First-principles data

When Pb incorporated on the In sublattice (Pb_In) in Y6PtIn2 in P-62m (1 in 6) is calculated with AM05, the density of electronic states g(E) within roughly 0.4 eV on either side of the Fermi level is 1.351 states/eV per atom. When neutral F in an interstitial position (F_i) in LiBaP in P63/mmc (24-atom cell) is calculated with PBEsol (remark: doubtful: the moment doesn't fit the electron count, so bands are partly filled on this k-mesh), the total spin magnetic moment of the cell is 0.764 Bohr magnetons and the maximum local spin moment is 0.090 Bohr magnetons.